Experimentally, YOF (rhombohedral, R-3m) has a density of 5.23 g/cm³ (powder, X-ray density, X-ray diffraction).
Task: estimate the r2SCAN result for YOF (P4/n).
Answer: density ρ 5.06 g/cm3, E_hull (compound itself excluded from the hull) 33 meV/atom and atomization energy per atom 6.77 eV atom⁻¹

Q: What does rev-vdW-DF2 give for SbTe3 (R-3m)?
A: The density ρ is 6.41 g/cm3, the E_hull (compound itself excluded from the hull) is 20 meV/atom and the electronic DOS g(EF) is 0.00 per eV per atom.